- ordered MoVS$_{0.5}$Te$_{3.5}$ (P3m1): BEEF-vdW density of states within about 0.4 eV of the Fermi level 0.425 states/eV per atom, spin polarisation near the Fermi level 9.10 %, largest spin moment on one atom 1.126 μB
- CaScSn$_{6}$ (P4/mmm), substitutional Sr on the Ca site, 1 out of 4: DFT-PBEsol lattice constant a 4.650 Å, lattice constant c 9.184 Å, mean distance from the doped site to its 12 nearest neighbours 3.348 Å, change in volume per atom 0.806 %
- BaSn$_{2}$O$_{3}$(0 0 1) surface (Imma), 5.1-Å-thick slab: DFT-r2SCAN calculated band gap 1.72 eV
- MoPd8 (I4/mmm): MEAM (force field) volume 14.8 Å³/atom
- Pb$_{6}$SeTe$_{5}$ (Pmmm), neutral Te vacancy defect (site 3 of 3), 24 atoms per supercell: DFT-r2SCAN calculated widest gap near the Fermi level 0.446 eV, calculated gap between filled and empty levels 0.446 eV
- Cd$_{6}$ZnS$_{4}$Se$_{3}$ (R3m), substitutional As on the S site (site 3 of 4), 1 out of 12: DFT-PBEsol (remark: doubtful: it relaxed to a cell whose proportions differ from the given one's by over 8%) substitution energy 2.30 eV
- Ru$_{3}$Pt$_{2}$Ni(0 1 0) surface (Cm), 8.1-Å-thick slab: DFT-PBEsol mean distance to the nearest neighbour 2.536 Å, distance between the film's outermost nuclei 6.728 Å, shortest distance between two atoms 2.457 Å
- SbPS$_{4}$ (C222$_{1}$): SCAN mean electron mass 0.66 m_e